Calculated properties

Calculations on ScPt₂Pb (Cmcm, No. 63) with DFT (PBEsol) yield an incompressibility of 118 GPa.

Calculations on HfV₅ (P2/m, No. 10) (in the TiV₅ lattice) with DFT (PBEsol) yield an incompressibility of 205 GPa.